Compound, Symmetry, Case, Method, Remark, Result
orthorhombic Au₃Zn₁₃, "Amm2, No. 38", -, r2SCAN+SOC, -, density of states within about 0.4 eV of the Fermi level 0.293 states/eV per atom
Al4N2PSb, Cm, -, DFT-LDA, "doubtful: the cells may differ in a second way, such as a distortion that only some of them made, so their differences needn't come from the stated change", density of states within about 0.4 eV of the Fermi level 0.179 states/eV per atom
Nb2VMo5, I4/mmm, -, WC, -, density of states within about 0.4 eV of the Fermi level 0.625 states/eV per atom
rhombohedral Pd₂Zn₃, "R-3m, No. 166", "Ga replacing Zn (next to 6 Pd and 8 Zn), site fraction 1/21", r2SCAN+SOC, -, density of states within about 0.4 eV of the Fermi level 0.212 states/eV per atom
1T-PtSe₂, "P-3m1, No. 164", "Y replacing Pt, site fraction 1/9", r2SCAN meta-GGA, -, density of states within about 0.4 eV of the Fermi level 0.230 states/eV per atom
monoclinic TaNbS₄, "Pm, No. 6", -, r2SCAN+D3(BJ), "doubtful: the cells may differ in a second way, such as a distortion that only some of them made, so their differences needn't come from the stated change", density of states within about 0.4 eV of the Fermi level 0.612 states/eV per atom; energy of mixing from TaS2 and NbS2 in the R3m structure -4.632 meV/atom
trigonal V₂PdAgS₄, "P-3m1, No. 164", "neutral vanadium antisite on the Ag site, 32-atom supercell", GGA-PBEsol, -, density of states within about 0.4 eV of the Fermi level 0.508 states/eV per atom; spin polarisation near the Fermi level 17.88 %; net spin moment of the cell 3.512 μB; largest spin moment on one atom 2.566 μB
hcp Mg, "P6₃/mmc, No. 194", "neutral vacancy, 36-atom supercell", DFT-LDA, -, density of states within about 0.4 eV of the Fermi level 0.357 states/eV per atom